Calculated properties

RPBE+D3+SOC gives InGaAlP3 [P3m1] a calculated band gap of 1.1 eV.
PET-OMat-S (machine-learned potential) gives CoMn [P6̄m2, No. 187] a volume of 10 Å³/atom.
GGA-PBE predicts that La substituting for Cd in CdZn3O4 [P-4m2] (1 in 4) has a lattice constant a of 3.388 Å, a lattice constant c of 9.580 Å, a mean distance from the doped site to its 4 nearest neighbours of 2.285 Å and a change in volume per atom of 2.355 %.
PET-OMAD-S (machine-learned potential) predicts that Al substituting for Sn in zeta′-SnAu₅ (1/4 substitution) has a substitution energy of -0.7 eV.
PET-OMat-S (machine-learned potential) gives NiFe₃As₈ [P2/m, No. 10] a volume of 16 Å³/atom.
GGA-PBE predicts that neutral Co on the Cu site in copper cobalt sulfide (CuCo₂S₄) [I4₁/amd, No. 141] (28-atom simulation cell) (remark: doubtful) has a net spin moment of the cell of 0.832 μB and a largest spin moment on one atom of 0.744 μB.
GGA-PBEsol predicts that In₃ScSi₄O₁₄ [C2, No. 5] has a volume of 12 Å³/atom.
r²SCAN predicts that HfTiCN [R3m, No. 160] has a density of states within about 0.4 eV of the Fermi level of 0.284 states/eV per atom.